DFT results

| Compound | Symmetry | System | Theory | Remark | Result |
|---|---|---|---|---|---|
| Ni/Ni(1 ML)/Cu(111) with the overlayer pseudomorphic, single adatom | - | - | PBEsol | the same calculation in r2SCAN+rVV10 missed its lab check on metal adatoms; the added element's arrangement is assumed | adatom adsorption energy, E_ads = E(slab+atom) − E(slab) − E(atom) -4.287 eV |
| gas-phase dissociation NHEt⁺ (rearranged) → C2H5⁺ + NH | - | parent molecule: ethylaminyl radical | ωB97M-V//ωB97X-D3(BJ) | not checked against measurements | energy change on dissociation at 0 K 6.07 eV |
| TaBr5 + AlH3 → TaHBr4 + AlH2Br TS (ligand exchange, gas phase) | - | singlet path, step 2 of 2 | ωB97X-D3(BJ) | - | Ta-Br bond length (bond that breaks during the reaction) 2.72 angstrom; Ta–Br Mayer BO (bond cleaved in the reaction) 0.55; Al-H bond length (bond that breaks during the reaction) 1.88 angstrom; Al–H Mayer BO (bond cleaved in the reaction) 0.24; Ta–H distance (bond formed in the reaction) 1.79 angstrom; Mayer bond order of the Ta–H bond formed in the reaction 0.67 |
| Ni2Al3 | P-3m1, #164 | anti-site disordering, long-range order parameter 0.90, where 1 is ordered and 0 random | r²SCAN on PBEsol geometries | - | electronic density of states at the Fermi energy, N(E_F) 0.29 states/(eV atom); per-atom energy increase over the pristine crystal 0.077 eV atom⁻¹ |
| amorphous Ga-Zn oxide (Ga:Zn = 5:1) | - | Ga atom (neighbours O at 1.81, 1.85 and 1.86 Å; H at 1.57 Å; nearest metal Zn at 3.10 Å; 1.57 Å from the defect) at an O vacancy holding two H (charge +1; as two H on metals; the missing O was bonded to 2 Ga and 2 Zn; nearest metals Ga at 2.0 Å, Zn at 2.0 Å, Zn at 2.3 Å, Ga at 2.4 Å and Ga at 3.3 Å) | r2SCAN | a learned potential made the glass; this method's Ga and In couplings were 30 to 70% too small in two measured radicals; the isotropic part lacks core polarization; this form is never the stable one in HSE06 | isotropic hyperfine coupling a_iso of gallium-69 150 MHz; principal value of A(⁶⁹Ga) with the smallest magnitude 139 MHz; gallium-69 principal hyperfine parameter A of intermediate magnitude 140 MHz; gallium-69 principal hyperfine parameter A of largest magnitude 171 MHz |
| gas-phase dissociative electron attachment e⁻ + 2-C5F8 → CF3CFCCCF3⁻ + F | - | parent molecule: octafluoro-2-pentyne | B2GP-PLYP-D3(BJ)//ωB97X-D3(BJ) | not checked against measurements | 0 K thermochemical threshold energy 1.56 eV |
| dissociation of gaseous Ir(CO)(PF3) into Ir(PF3) and CO | - | - | r²SCAN-D4//ωB97X-D3(BJ) | not checked against measurements | bond cleavage energy at 0 K 2.25 eV |
| platinum silicide | Pnma, #62 | unsupported Ø 0.74 nm nanowire with [100] axial orientation, made, 16 atoms per repeat, as Pt8Si8 | RPBE on rescaled r²SCAN geometries | not checked against measurements; partly reconstructed from the ideal cut | excess energy with respect to bulk at 0 K 0.616 eV atom⁻¹; surface excess energy based on nominal area at 0 K 1.18 J m⁻² |
| loss of one I atom from adsorbed AlFI2 to the Al/Co-terminated CoAl(110) surface, leaving AlFI* and I* | - | - | optB88-vdW//rev-vdW-DF2 | the same calculation in rev-vdW-DF2 missed its lab check; an adsorbate has partly split | barrier height from the adsorbed reactant to the transition state 0.12 eV |
| CH2CCCHCHC adsorbed on Ni/Si-terminated NiSi(111) | - | - | rev-vdW-DF2 | this method missed its lab check | formation energy with CH4(g) and H2(g) as reference states 7.10 eV |
| hexagonal La2O3(0001) surface with a hydroxyl density of 10.0 OH/nm² | - | reaction O-H* + HfCl4 → O-HfCl3* + HCl, 1.20 nm² cell | HSE06-D3(BJ)//r²SCAN+rVV10 | not checked against measurements; other bonds change too; the slab has a lower form; the surface has many forms, and lower ones may exist | reaction energy from the separated reactants to the adsorbed products -2.96 eV; ΔE_rxn (separated reactants → separated products) -2.43 eV; desorption energy E_des of the gas-phase product 0.53 eV |
| uncovered (111) face of rhodium | - | F atom (bonded to C; F-C 1.35 Å; one of 4 alike) of intact adsorbed hexafluorobutadiene, coverage 1.01 per nm² | PBEsol ΔSCF on r²SCAN+rVV10 geometries | not checked against measurements | shift in fluorine 1s binding energy, referred to the vacuum level by adding the adsorbate-free surface's work function, from that of C-bonded F lying 1.31 Å from its heavy neighbor in C4F6 vapor -4.04 eV |